First-principles data

formula & case & method & r(Ga–O_carboxyl) [Å] & r(Ga–N_amine) [Å] & length of the shortest Ga–OH₂ bond [Å] & longest Ga–water bond distance [Å] \\
\hline
aqueous [Ga(C5H8NO2)(H2O)4]²⁺ & octahedral, singlet, ligand bound by 1 amine N and 1 carboxyl O; ligand, in any protonation state: L-prolinate & B3LYP-D4/C-PCM with no outer waters & 1.926 & 2.039 & 2.025 & 2.049 \\